compound & space group & system & theory & remark & principal ¹¹⁹Sn hyperfine value (smallest in size) [MHz] & principal ¹¹⁹Sn hyperfine value (middle in size) [MHz] & principal ¹¹⁹Sn hyperfine value (largest in size) [MHz] \\
\hline
rutile SnO$_2$ & #136 & In replacing Sn next to In replacing Sn (In$_\text{Sn}$–In$_\text{Sn}$), charge -1, spin 1/2, about Cs symmetry, nucleus: Sn with 6 O at 2.04 to 2.07 Å, 4.89 Å from the atom with the most spin, mean of 2 alike & HSE06 & the isotropic part lacks core polarization & 9.84 & 11.9 & 11.9 \\
monoclinic HfO$_2$ & #14 & Ba replacing Hf next to Sn replacing Hf (Ba$_\text{Hf}$–Sn$_\text{Hf}$), charge -1, spin 1/2, about C1 symmetry, nucleus: Sn with 6 O at 1.99 to 2.15 Å, part of the defect, 2.91 Å from the atom with the most spin & HSE06 & the isotropic part lacks core polarization & 104 & 106 & 118 \\
zinc-blende GaAs & F-43m & O on As's site next to Sn on Ga's site, charge +1, spin 1/2, about C3v symmetry, nucleus: Sn with 3 As at 2.61 Å and 1 O at 2.97 Å, part of the defect and with the most spin & HSE06 & this charge is never the stable one; the isotropic part lacks core polarization & -4430 & -4430 & -5415 \\